DFT results

Q: What does PBEsol give for the (110) surface of zinc-blende GaN in F-43m (6.4 Å film)?
A: The average distance from each atom to its closest neighbor is 1.884 angstrom, the geometric slab thickness excluding atomic radii is 4.832 angstrom and the shortest nearest-neighbor distance is 1.844 angstrom.

Q: What does r2SCAN give for the AlB2-type molybdenum diboride (11-20) surface (13.6 Å thick film)?
A: The average distance from each atom to its closest neighbor is 1.950 angstrom, the geometric slab thickness excluding atomic radii is 12.25 angstrom and the shortest nearest-neighbor distance is 1.689 angstrom.

Q: What does PBEsol give for the ordered In0.75Ga0.25P0.5As0.5 (010) surface in Cm, #8 (6.2 Å thick film)?
A: The average distance from each atom to its closest neighbor is 2.472 angstrom, the geometric slab thickness excluding atomic radii is 4.775 angstrom and the shortest nearest-neighbor distance is 2.319 angstrom.

Q: What does PBEsol give for the Ga3P2As (11-20) surface in P3m1, #156 (3.9 Å thick film)?
A: The average distance from each atom to its closest neighbor is 2.309 angstrom, the geometric slab thickness excluding atomic radii is 2.621 angstrom and the shortest nearest-neighbor distance is 2.284 angstrom.

Q: What does PBEsol give for the (001) surface plane of CoNiSi (cobalt nickel silicide) in Pnma, #62 (10.5 Å thick film)?
A: The average distance from each atom to its closest neighbor is 2.275 angstrom, the geometric slab thickness excluding atomic radii is 9.372 angstrom and the shortest nearest-neighbor distance is 2.192 angstrom.

Task: estimate the PBEsol result for the ordered LiCl0.75Br0.25 (010) surface in C2/m, #12 (9.1 Å thick film).
Answer: average distance from each atom to its closest neighbor 2.439 angstrom, geometric slab thickness excluding atomic radii 7.654 angstrom and shortest nearest-neighbor distance 2.363 angstrom

Task: estimate the PBEsol result for the (10-10) surface plane of ZrTi2N3 (zirconium titanium nitride) in P-3m1, #164 (8.0 Å thick film).
Answer: average distance from each atom to its closest neighbor 2.017 angstrom, geometric slab thickness excluding atomic radii 6.770 angstrom and shortest nearest-neighbor distance 1.924 angstrom

Q: What does PBE give for the (11-20) surface plane of RuPdSi4 (ruthenium palladium silicide) in R-3m, #166 (6.1 Å thick film)?
A: The average distance from each atom to its closest neighbor is 2.426 angstrom, the geometric slab thickness excluding atomic radii is 4.136 angstrom and the shortest nearest-neighbor distance is 2.382 angstrom.

Q: What does r2SCAN give for the ordered Ba0.5Sr0.5F2 (100) surface in P4/nmm, #129 (4.2 Å thick film)?
A: The average distance from each atom to its closest neighbor is 2.453 angstrom, the geometric slab thickness excluding atomic radii is 2.215 angstrom and the shortest nearest-neighbor distance is 2.368 angstrom.

Task: estimate the PBEsol result for the niobium disulfide (001) surface in I41/amd, #141 (4.8 Å thick film).
Answer: average distance from each atom to its closest neighbor 2.361 angstrom, geometric slab thickness excluding atomic radii 2.959 angstrom and shortest nearest-neighbor distance 2.313 angstrom

Task: estimate the PBE result for a slab model of the (110) surface of GaLi2PTe (film thickness ~10 Å, plane indexed on the ordered lattice, Na replacing the outermost Li atoms).
Answer: average distance from each atom to its closest neighbor 2.557 angstrom, thickness between the outermost atoms 9.621 angstrom and nearest-neighbor distance between a substituted site and the rest of the film 2.619 angstrom

Q: What does PBE+D3(BJ) give for an isolated sheet of InSbTe3 in R3m, #160 (2-layer)?
A: The average distance from each atom to its closest neighbor is 2.980 angstrom, the thickness between the outermost atoms is 16.92 angstrom and the average spacing between adjacent layers is 9.814 angstrom.